| Compound | Space group | System | Functional | Work function Φ [eV] |
|---|---|---|---|---|
| thorium boride ThB4 | No. 127 | (110) face, Th2B2-terminated, with B beneath | r²SCAN | 3.0 |